compound & space group & method & result \\
\hline
Tl2DyGaI6 & R3 & r2SCAN+rVV10 & VB1–VB2 splitting 0.61 eV \\
LaFe2GeSi & I4mm & r²SCAN & average net Bader charge per La atom 1.48 e; average net Bader charge per Fe atom 0.14 e; average net Bader charge per Ge atom -0.97 e; average net Bader charge per Si atom -0.79 e \\